Simulation summary

Compound & Symmetry & System & Method & Remark & Result \\
\hline
half-Heusler TiPdSn & - & - & GW (G0W0@PBE) & - & calculated smallest direct gap 1.548 eV \\
ScInN₂ & P4/mmm & +1% [001] uniaxial strain & RPBE+SOC & - & energy relative to the unstrained cell 0.640 meV/atom; uniaxial stress, positive in tension 1.762 GPa \\
tetragonal BaTiO₃ & P4mm & - & MACE-MPA-0+D3(BJ) (machine-learned potential) & - & energy relative to the Pm-3m structure -4.50 meV/atom \\
Li2IrOsO6 & R-3 & -3% biaxial strain in the (0001) plane, other dimensions held & PBE & - & density of states within about 0.2 eV of the Fermi level 0.421 states/eV per atom; energy relative to the unstrained cell 22.43 meV/atom; mean in-plane stress, positive in tension -11.97 GPa \\
Cs₂LiInBr₆ & Fm3̄m & - & PBE+D3 & without LO-TO splitting & highest zone-center phonon 189 cm-1 \\
CuGaAsCl & I2₁2₁2₁ & - & PBE+D2 & doubtful: it includes the strain energy of another functional's geometry & formation energy -0.22 eV/atom \\
Sr₂MoTiO₆ & P4/mmm & - & LDA & - & density of states within about 0.2 eV of the Fermi level 0.241 states/eV per atom \\
SbNb₂PO₁₀ & Pm & - & PBEsol & - & electron effective mass 0.75 m_e \\
ScAlN₂ & P4/mmm & - & PET-OMAD-S (machine-learned potential) & - & volume 9.9 Å³/atom \\
1T-SnSe₂ & P3̄m1 & sheared by +1.5% between the [11̄00] and [112̄0] axes & MACE-MPA-0+D3(BJ) (machine-learned potential) & without LO-TO splitting & highest zone-center phonon 213 cm-1 \\
CsRbAl2Cl6 & F-43m & - & PET-OMat-S (machine-learned potential) & - & volume 29.3 Å³/atom \\
Co₄HfZrSi₄ & C2/m & (010) in-plane biaxial strain of +1% & PBEsol & - & density of states within about 0.2 eV of the Fermi level 0.505 states/eV per atom; energy relative to the unstrained cell 2.897 meV/atom; mean in-plane stress, positive in tension 3.531 GPa \\
Ga₂Al₅As₅Sb₂ & R3m & - & PET-OMAD-S (machine-learned potential) & - & bulk modulus 60 GPa \\
Cs2Te3 & Cmc21 & - & MACE-MPA-0+D3(BJ) (machine-learned potential) & doubtful: it relaxed to a cell whose proportions differ from the given one's by over 8% & formation energy -0.75 eV/atom \\
WMoO₆ & - & freestanding sheet, +1% in-plane uniaxial strain perpendicular to the shortest lattice vector & PBE & - & lattice constant a 3.717 Å; lattice constant b 3.889 Å; mean distance to the nearest neighbour 1.784 Å; height between the outermost atoms 6.420 Å; shortest distance from O to its first shell of neighbours 1.679 Å; longest distance from O to its first shell of neighbours 2.087 Å \\
ScIn₂Bi₂As & P6̄m2 & - & PBE+D3(BJ) & - & volume 34.7 Å³/atom \\